Crystal  Space group  System  Functional  Lattice parameter a [Å]  b [Å]  Lattice constant c [Å]  Mean dopant–neighbour distance over the 4 closest atoms [Å]  Change in average atomic volume [%]
Ga₃As₂Sb  Imm2, no. 44  As-site S, 25% S-doped  DFT-PBEsol  4.222  12.29  5.750  2.474  0.396